Simulation summary

AgLiZn2 [Fm-3m]
functional: DFT-PBEsol
density: 7.053 g/cm³
mean distance to the nearest neighbour: 2.658 Å
lattice constant a: 6.138 Å
mean distance from the Li site to its 8 nearest neighbours: 2.658 Å

ordered WS0.75Se1.25 [Cm], Cm-type order, 40% pairs of dissimilar atoms
functional: r2SCAN+D3(BJ)
density: 8.683 g/cm³
mean distance to the nearest neighbour: 2.458 Å
lattice constant a: 26.27 Å
lattice constant b: 3.249 Å
lattice constant c: 5.626 Å
β of the conventional cell: 102.4 °